First-principles data

| compound | symmetry | method | volume [Å³ per atom] |
|---|---|---|---|
| ordered Al₀.₈Ga₀.₂N | #160 | LDA | 10.4 |
| Ge3N4 | I-43d | PW91 | 11.6 |